{"compound": "TiSnS3Se", "space_group": "#156", "method": "revTPSS", "calculated gap between filled and empty levels [eV]": 0.000}